Computed values

## monoclinic K2AcBiSe4 (P2/m)
PET-MAD-S 1.6 (machine-learned potential) results
wavenumber of the lowest-lying optical phonon at the Brillouin zone centre (negative if imaginary): 14.42 cm^-1